First-principles data

formula & space group & system & theory & remark & result \\
\hline
ZrTiO4 & P21/m & (010) surface, 5.4 Å film & PBEsol & - & electron affinity 3.89 eV \\
tetragonal TiTaC2 & P4/mmm, no. 123 & - & r2SCAN & - & density of states within about 0.2 eV of the Fermi level 0.282 states/eV per atom; mean Fermi velocity 7.268 10⁵ m/s \\
orthorhombic ordered Ta0.2Nb0.8N & Amm2, no. 38 & Cl on the N site (site 5 of 5), 20% Cl & r2SCAN & doubtful: it relaxed to a cell whose proportions differ from the given one's by over 8% & density of states within about 0.4 eV of the Fermi level 0.302 states/eV per atom \\
trigonal In3Ga4AlSe8 & P3m1, no. 156 & - & PET-OMat-S+D3(BJ) (machine-learned potential) & - & shear modulus (Hill average) 17.40 GPa; Young's modulus (Hill average) 43.82 GPa; elastic constant C11 81.16 GPa; elastic constant C12 26.41 GPa; elastic constant C13 10.51 GPa; elastic constant C33 39.19 GPa \\
hexagonal BaVSe3 & P63/mmc, no. 194 & - & r2SCAN+rVV10 & doubtful: it includes the strain energy of another functional's geometry & formation energy -1.45 eV/atom \\
rhombohedral CdHgSSe (11-20) surface & R3m, no. 160 & 6.4 Å film & HSE03 & - & calculated band gap 1.81 eV \\
tetragonal VNbO4 (110) surface & I41md, no. 109 & 4.7 Å film & WC & doubtful: it includes the strain energy of another functional's geometry & surface energy 1.16 J/m2 \\
alpha-Bi2SeO5 & - & neutral Bi-site vacancy (site 2 of 3), 32-atom cell & B3LYP & doubtful & calculated widest gap near the Fermi level 2.172 eV \\